Calculated properties

[hybrid DFT (HSE06)] Ba2PdPH (space group #11), (100) slab, d_slab = 13.0 Å: valence band maximum below the vacuum level = 1.83 eV
[vdW-DF3-opt1] HgZnO2 (space group #122), (110) slab, d_slab = 3.5 Å: valence band maximum below the vacuum level = 6.42 eV
[DFT (LDA)] MgPbSnSe3 (space group P3m1), (11-20) surface, 4.1 Å film: valence band maximum below the vacuum level = 5.13 eV
[DFT (r2SCAN)] discandium trisulfide (Sc2S3) (space group #15), (010) slab, d_slab = 5.4 Å: valence band maximum below the vacuum level = 5.88 eV
[OFR2] MnPd2O6 (space group #162), two-dimensional structure, 2L: valence band maximum below the vacuum level = 7.37 eV
[HISS] InGaSSe (space group #31), (100) slab, d_slab = 5.8 Å: valence band maximum below the vacuum level = 6.28 eV
[hybrid DFT (HSE06)] LaSeCl (space group #62), (100) slab, d_slab = 18.8 Å: valence band maximum below the vacuum level = 6.33 eV
[DFT (PBEsol)] Ag3AuS2 (space group #72), (010) slab, d_slab = 19.0 Å: valence band maximum below the vacuum level = 4.85 eV
[hybrid DFT (HSE06)] SrRu2O6 (space group #162), (10-11) slab, d_slab = 6.8 Å: valence band maximum below the vacuum level = 5.23 eV
[rVV10] ZrSnS3Se (space group #31), two-dimensional structure, 3L (remark: doubtful): valence band maximum below the vacuum level = 6.36 eV
[hybrid DFT (HSE06)] Ta2AlO6 (space group #136), (001) slab, d_slab = 17.9 Å: valence band maximum below the vacuum level = 5.57 eV
[DFT (PBEsol)] silicon(IV) oxide (SiO2) (space group #14), (001) slab, d_slab = 12.3 Å: valence band maximum below the vacuum level = 8.31 eV; vs expt.: SiO2 (amorphous): ionisation energy = 9.4 eV
[WC] Rb2MgZn2Se4 (space group #12), (010) slab, d_slab = 8.0 Å: valence band maximum below the vacuum level = 4.45 eV
[mBEEF] Mg2AgGaSe4 (space group I-42m), (100) surface, 8.9 Å film: valence band maximum below the vacuum level = 6.31 eV
[DFT (r2SCAN)] CuGa2AsTe2 (space group I-4m2), (100) surface, 8.3 Å film: valence band maximum below the vacuum level = 4.12 eV
[DFT (PBEsol)] Ga3SeS2, Cd at the Ga position (site 4 of 6) in a sheet, substituted fraction x = 1/18: valence band maximum below the vacuum level = 5.75 eV
[DFT (PBEsol)] InAlSe2 (space group #15), (001) slab, d_slab = 12.3 Å: valence band maximum below the vacuum level = 4.68 eV
[HSEsol] Mg2NF (space group #141), (110) slab, d_slab = 5.9 Å: valence band maximum below the vacuum level = 4.42 eV
[vdW-DF-cx] Mo4S5Se2Te (space group #6), two-dimensional structure, 3L (remark: doubtful): valence band maximum below the vacuum level = 4.42 eV
[vdW-DF-C09] Al2Te5 (space group #12), two-dimensional structure, 2L: valence band maximum below the vacuum level = 4.77 eV
[DFT (r2SCAN)] bismuth oxysulphide (Bi2O2S) (space group #58), (001) slab, d_slab = 7.6 Å: valence band maximum below the vacuum level = 5.09 eV
[HSE12] CdHgTe2 (space group #14), two-dimensional structure, 3L: valence band maximum below the vacuum level = 5.83 eV
[hybrid DFT (HSE06)] terbium oxide chloride (TbOCl) (space group #129), (100) slab, d_slab = 3.9 Å: valence band maximum below the vacuum level = 7.36 eV
[DFT (r2SCAN)] K5AuP2 (space group #166), (11-20) slab, d_slab = 8.3 Å: valence band maximum below the vacuum level = 2.40 eV
[rev-vdW-DF2] Hf2ZrTiSe8 (space group #12), two-dimensional structure, 1L: valence band maximum below the vacuum level = 5.64 eV
[DFT (PBEsol)] KGdTe4 (space group #125), (100) slab, d_slab = 6.7 Å: valence band maximum below the vacuum level = 4.93 eV
[AM05] Ga4NPAs2 (space group #121), (100) slab, d_slab = 10.6 Å: valence band maximum below the vacuum level = 4.58 eV
[DFT (r2SCAN)] Bi2STeI2, neutral S on the Te site in a sheet, 36-site supercell (remark: doubtful): valence band maximum below the vacuum level = 6.42 eV
[rev-vdW-DF2] RhAl3S6 (space group R-3), (11-20) surface, 6.0 Å film: valence band maximum below the vacuum level = 5.83 eV
[r2SCAN+D4] In4HgSe3 (space group #31), (110) slab, d_slab = 12.0 Å: valence band maximum below the vacuum level = 4.37 eV
[rev-vdW-DF2] SnGeSSe (space group #11), two-dimensional structure, 2L: valence band maximum below the vacuum level = 4.88 eV
[SCAN+rVV10] WMoS4, neutral S on the W site in a sheet, 24-site supercell: valence band maximum below the vacuum level = 5.73 eV